Simulation summary

We ran r²SCAN on monoclinic ordered Mg0.5Zn0.5MoO4 in P2 and found that its electron band mass is 1.45 m_0.